{"compound": "amorphous InGaZnO4 (cooled at 270 K/ps)", "system": "Ga atom (bonded to 4 O; 3.38 Å from the defect) at an O vacancy (charge +2; the missing O was bonded to 1 In and 3 Zn; nearest metals Zn at 1.9 Å, Zn at 2.1 Å, In at 2.6 Å, Zn at 2.9 Å and Ga at 3.3 Å)", "method": "HSE06 on r2SCAN geometries", "remark": "such values missed their lab check; a learned potential made the glass; includes a lasting rearrangement of the glass", "⁷¹Ga C_Q [MHz]": 32.8}
{"compound": "glassy Ga₂O₃", "system": "Ga atom (with a share of the trapped electrons; neighbours O at 1.89, 1.94 and 1.95 Å; nearest metal Ga at 2.49 Å; 1.63 Å from the defect) at an O vacancy holding one H (charge -1; as H on metal; the missing O was bonded to 3 Ga; nearest metals Ga at 1.6 Å, Ga at 1.6 Å, Ga at 2.1 Å, Ga at 3.3 Å and Ga at 3.4 Å)", "method": "LAK on r2SCAN geometries", "remark": "such values missed their lab check; a learned potential made the glass; metals trap two of the electrons, and in HSE06 such forms are almost never as stable as charge +1", "⁷¹Ga C_Q [MHz]": -30.5, "η_Q": 0.16}
{"compound": "In-Ga-O in the amorphous phase (In:Ga at. ratio 3:1)", "system": "Ga atom (bonded to 5 O at 1.89 to 2.24 Å), defect-free quenched configuration #2", "method": "r2SCAN", "remark": "such values missed their lab check; a learned potential made the glass", "⁷¹Ga C_Q [MHz]": -14.5, "η_Q": 0.13}
{"compound": "amorphous multicomponent oxide with In, Ga and Zn cations in a mole ratio of 2:3:1", "system": "Ga atom (bonded to 4 O; 3.59 Å from the defect) at interstitial H (charge -1; as H on metal; nearest metals Ga at 1.6 Å, In at 2.2 Å, Ga at 3.0 Å, Zn at 3.0 Å and Ga at 3.3 Å)", "method": "HSE06 on r2SCAN geometries", "remark": "such values missed their lab check; a learned potential made the glass; usually not the lowest form at this charge; includes a lasting rearrangement of the glass", "⁷¹Ga C_Q [MHz]": -7.9}
{"compound": "In-Ga-O in the amorphous phase (In:Ga at. ratio 1:2)", "system": "Ga atom (bonded to 4 O at 1.81 to 1.86 Å), defect-free quenched configuration #2", "method": "LAK on r2SCAN geometries", "remark": "such values missed their lab check; a learned potential made the glass", "⁷¹Ga C_Q [MHz]": 11.5}
{"compound": "amorphous multicomponent oxide with In, Ga and Zn cations in a mole ratio of 1:3:6", "system": "Ga atom (neighbours O at 1.85, 1.88 and 1.92 Å; H at 1.56 Å; nearest metal Zn at 2.88 Å; 1.56 Å from the defect) at interstitial H (charge -1; as H on metal; nearest metals Ga at 1.6 Å, Zn at 2.1 Å, In at 2.7 Å, Zn at 3.2 Å and Ga at 3.3 Å)", "method": "r2SCAN", "remark": "such values missed their lab check; a learned potential made the glass; usually not the lowest form at this charge; includes a lasting rearrangement of the glass", "⁷¹Ga C_Q [MHz]": -23.1, "η_Q": 0.26}
{"compound": "amorphous multicomponent oxide with In, Ga and Zn cations in a mole ratio of 2:1:2", "system": "Ga atom (bonded to 4 O; 3.50 Å from the defect) at an O vacancy (charge 0; the missing O was bonded to 2 In and 2 Zn; nearest metals Zn at 1.8 Å, In at 1.9 Å, Zn at 2.2 Å, In at 2.5 Å and In at 2.9 Å)", "method": "HSE06 on r2SCAN geometries", "remark": "such values missed their lab check; a learned potential made the glass; it may ionize in a larger cell", "⁷¹Ga C_Q [MHz]": 20.0}
{"compound": "amorphous In-Ga-Zn oxide (In:Ga:Zn = 1:2:1)", "system": "Ga atom (bonded to 5 O at 1.88 to 2.08 Å), defect-free, quenched sample 4", "method": "HSE06 on r2SCAN geometries", "remark": "such values missed their lab check; a learned potential made the glass", "⁷¹Ga C_Q [MHz]": 10.9}
{"compound": "amorphous multicomponent oxide with In, Ga and Zn cations in a mole ratio of 1:3:2", "system": "Ga atom (bonded to 5 O; 3.74 Å from the defect) at an O vacancy (charge +2; the missing O was bonded to 3 Ga; nearest metals Ga at 1.9 Å, Ga at 1.9 Å, Ga at 2.4 Å, Zn at 2.7 Å and Zn at 3.1 Å)", "method": "HSE06 on r2SCAN geometries", "remark": "such values missed their lab check; a learned potential made the glass", "⁷¹Ga C_Q [MHz]": 13.2}
{"compound": "amorphous multicomponent oxide with In, Ga and Zn cations in a mole ratio of 2:1:1", "system": "Ga atom (bonded to 4 O; 3.66 Å from the defect) at an O vacancy holding one H (charge +1; as H on metal; the missing O was bonded to 1 In, 1 Ga and 1 Zn; nearest metals Zn at 1.7 Å, In at 2.1 Å, Ga at 2.5 Å, Ga at 3.0 Å and Zn at 3.6 Å)", "method": "HSE06 on r2SCAN geometries", "remark": "such values missed their lab check; a learned potential made the glass; includes a lasting rearrangement of the glass", "⁷¹Ga C_Q [MHz]": -19.3}
{"compound": "amorphous multicomponent oxide with In, Ga and Zn cations in a mole ratio of 2:2:1", "system": "Ga atom (bonded to 5 O; 3.99 Å from the defect) at interstitial H (charge -1; as H on metal; nearest metals Zn at 1.6 Å, In at 2.0 Å, In at 3.3 Å, Ga at 3.4 Å and In at 3.6 Å)", "method": "r2SCAN", "remark": "such values missed their lab check; a learned potential made the glass; usually not the lowest form at this charge; includes a lasting rearrangement of the glass", "⁷¹Ga C_Q [MHz]": -14.6, "η_Q": 0.66}